PBEsol gives a neutral cesium vacancy (V_Cs) (next to 4 Cs, 3 Cu, 4 Rb and 3 Sb) in Cs₃Rb₂CuSb₂ (R3̄m) (32-atom cell) (remark: doubtful) a net spin magnetic moment per cell of 0.190 μ_B and a maximum local spin moment of 0.029 μ_B.

PBEsol+U gives a vanadium atom occupying a tin lattice site in Sr2PbO4-type cadmium stannate (1 in 4) a net spin magnetic moment per cell of 1 μ_B and a maximum local spin moment of 1.037 μ_B.